Calculated properties

formula & symmetry & theory & magnetic moment per atom [μB/atom] \\
\hline
Pt$_{4}$Ti$_{3}$Mg & Pmma & r2SCAN meta-GGA & 0.0 \\
NbCo4Ru & F-43m & r2SCAN meta-GGA & 1.3 \\
TlCe2CuS4 & Cmcm & r2SCAN meta-GGA & 0.0 \\
Ca$_{2}$RbCs$_{3}$F$_{9}$ & P$\bar{3}$m1 & r2SCAN meta-GGA & 0.1 \\
(VO)$_{2}$(SeO$_{3}$)$_{2}$·5H$_{2}$O & C2/c & r2SCAN+U+rVV10 & 0.0 \\
Y5AgIn4 & P4/mmm & r2SCAN meta-GGA & 0.0 \\
Ni8RuPt2 & P-1 & r2SCAN meta-GGA & 0.8 \\
IrNi$_{6}$Cr$_{2}$ & Fmmm & r2SCAN meta-GGA & 0.0 \\
Ir$_{2}$MgSr$_{2}$ & C2/c & r2SCAN meta-GGA & 0.1 \\
TiUNaS$_{4}$ & Imma & r2SCAN meta-GGA & 0.4 \\
Eu$_{2}$LiSi$_{3}$ & C2/m & r2SCAN meta-GGA & 0.0 \\
Rb3Pa2USe6 & C2/m & r2SCAN+rVV10 & 0.0 \\
AuNi$_{2}$MnN & P4/mmm & r2SCAN meta-GGA & 0.0 \\
SnNi$_{2}$Nb$_{2}$ & P4$_{2}$/mnm & r2SCAN meta-GGA & 0.1 \\
AgTcCl6 & C2/m & r2SCAN+rVV10 & 0.0 \\
Al$_{3}$Pd$_{2}$Ba$_{4}$ & C2/m & r2SCAN meta-GGA & 0.0 \\
Sr3MnTiO7 & I4mm & r2SCAN+U & 0.0 \\
IrFeK$_{2}$O$_{6}$ & Fm$\bar{3}$m & r2SCAN+U & 0.0 \\
NpInCl$_{5}$ & C2/c & r2SCAN+U & 0.4 \\
Fe$_{7}$Zr$_{2}$ & C2/m & r2SCAN meta-GGA & 1.7 \\
Np$_{3}$CeO$_{8}$ & Cmmm & r2SCAN meta-GGA & 0.8 \\
MnMgCs$_{2}$F$_{6}$ & R3m & r2SCAN+U & 0.0 \\
Au$_{2}$Pd$_{9}$Fe & P4/mmm & r2SCAN meta-GGA & 0.0 \\
MnMoO$_{3}$(SeO$_{3}$)·H$_{2}$O & P$\bar{1}$ & r2SCAN+U & 0.0 \\